{"formula": "rhombohedral HfMg2GeO6", "sg": "#146", "case": "ordered, space group R3, 23% unlike pairs", "xc": "rMS-RPBEl", "remark": "doubtful: it includes the strain energy of another functional's geometry", "energy relative to the R3 order with 46% unlike pairs [meV/atom]": 60.14}